Simulation summary

Crystal  System  Method  Remark  Result
wurtzite OZn  Hf interstitial migration, q = +4  r²SCAN  -  migration energy barrier Em parallel to the (0 0 1) plane 1.87 eV; upper limit on E_mig for 3D diffusion 2.24 eV
3C-CSi  As interstitial migration, q = +1, unpaired electrons: 2  RPA+ on r2SCAN's orbitals  If the spin changes on the way, to 0 unpaired electrons, the barrier in r2SCAN could be as low as 3.18 eV; If the spin changes on the way, to 0 unpaired electrons, the barrier in HSE06 could be as low as 3.10 eV; The program warned of lost_moment; this method missed its lab check  migration energy Em for 3D transport 3.14 eV
hexagonal La₂O₃  C interstitial migration, q = -2  CCSD(T) embedded in RPA+  this method missed its lab check  energy barrier for diffusion within the (0 0 1) plane 1.77 eV
zinc-blende AsB  Ta interstitial migration, q = 0, unpaired electrons: 1  r²SCAN  -  migration barrier for 3D percolation 3.16 eV
fcc Rh  V_Rh-mediated Nb_Rh diffusion  r²SCAN  -  migration barrier for 3D percolation 1.89 eV; peak energy of the highest guest-atom jump 1.50 eV; Ea for diffusion 3.71 eV; energy of vacancy formation 1.81 eV; solute-vacancy binding energy (positive = attractive) -0.01 eV
zinc-blende InP  B interstitial migration, q = +1  HSE06  -  migration barrier for 3D percolation 0.92 eV
monoclinic HfO₂  In interstitial migration, q = +3  HSE06  this method missed its lab check  energy barrier for diffusion within the (1̄ 0 2) plane 2.35 eV
α-quartz GeO₂  Ni interstitial migration, q = +1, unpaired electrons: 1  r²SCAN  this method missed its lab check  barrier height for migration in the [0 0 1] direction 0.35 eV
diamond-cubic Ge  Au interstitial migration, q = +1  HSE06  -  migration energy Em for 3D transport 0.16 eV
MgO  N migration by the vacancy mechanism, rock-salt, on O's site, paired with a vacancy of O, charge +1  RPA+ on r2SCAN's orbitals  this method missed its lab check  migration energy Em for 3D transport 2.46 eV
ZnS  Ga migration by the interstitial mechanism, zinc-blende, charge +3  r²SCAN  this method missed its lab check  migration energy Em for 3D transport 2.07 eV
θ-Al₂O₃  Au interstitial migration, q = +1  RPA+ on HSE06's orbitals  this method missed its lab check  barrier height for migration in the [0 1 0] direction 0.40 eV
wurtzite AlN  P interstitial migration, q = -1  RPA+ on r2SCAN's orbitals  this method missed its lab check  migration energy Em for 3D transport 1.48 eV
lithiowodginite (LiO₈Ta₃)  Li diffusion via vacancies, ion charge: 1, path: the easiest  r2SCAN on a learned potential's paths  -  migration barrier 1.14 eV
rhombohedral LiO₃Ta  N interstitial migration, q = +3  RPA+ on HSE06's orbitals  In earlier runs, with structures that HSE06 relaxed itself, its barrier was 0.95 eV, so r2SCAN's may not suit this or the later methods; this method missed its lab check  energy barrier for diffusion within the (0 0 1) plane 0.89 eV
wurtzite GaN  V_Ga-mediated Al_Ga diffusion, q = -3  HSE06  -  migration energy barrier Em parallel to the (0 0 1) plane 2.28 eV; peak energy of the highest guest-atom jump 2.28 eV